DFT results

Cs4AuSbCl10 (space group Cmmm) by r²SCAN+rVV10 → average volume per atom 33.9 Å³ per atom
YFeBr (space group P-3m1) by r²SCAN+rVV10 → average volume per atom 23.6 Å³ per atom